AgSeS in R3m; r2SCAN; optical absorption per unit volume of a small spherical particle in water between 400 and 700 nm 26 μm²/μm³; optical absorption per unit volume of a small spherical particle in water between 700 and 1350 nm 21 μm²/μm³
Sr3Au4Al2 intermetallic in C2/m; r2SCAN; optical absorption per unit volume of a small spherical particle in water between 400 and 700 nm 26 μm²/μm³; optical absorption per unit volume of a small spherical particle in water between 700 and 1350 nm 6.2 μm²/μm³
BaPdZn3 in Cmcm; r2SCAN; optical absorption per unit volume of a small spherical particle in water between 400 and 700 nm 20 μm²/μm³; optical absorption per unit volume of a small spherical particle in water between 700 and 1350 nm 4.6 μm²/μm³
CaIn2SnBi2 intermetallic in Pmc21; r2SCAN+rVV10; optical absorption per unit volume of a small spherical particle in water between 400 and 700 nm 11 μm²/μm³; optical absorption per unit volume of a small spherical particle in water between 700 and 1350 nm 3.0 μm²/μm³
NiPt3Cu12 intermetallic in P4/mmm; r2SCAN; optical absorption per unit volume of a small spherical particle in water between 400 and 700 nm 18 μm²/μm³; optical absorption per unit volume of a small spherical particle in water between 700 and 1350 nm 4.3 μm²/μm³
Ca2Au2InAl3 intermetallic in Cm; r2SCAN; optical absorption per unit volume of a small spherical particle in water between 400 and 700 nm 12 μm²/μm³; optical absorption per unit volume of a small spherical particle in water between 700 and 1350 nm 6.4 μm²/μm³
Ti2Sn intermetallic in Cmcm; r2SCAN; optical absorption per unit volume of a small spherical particle in water between 400 and 700 nm 14 μm²/μm³; optical absorption per unit volume of a small spherical particle in water between 700 and 1350 nm 4.5 μm²/μm³
yttrium indium gallium oxide (Y4InGaO) in Cmcm; r2SCAN; optical absorption per unit volume of a small spherical particle in water between 400 and 700 nm 23 μm²/μm³; optical absorption per unit volume of a small spherical particle in water between 700 and 1350 nm 5.4 μm²/μm³